Calculated properties

With ωB97M-V//ωB97X-D3(BJ), we obtain for the gas-phase dissociation IrO2(OH)⁻ → IrO2 + OH⁻ (remark: not checked against measurements) a reaction energy for dissociation at 0 K of 4.09 eV.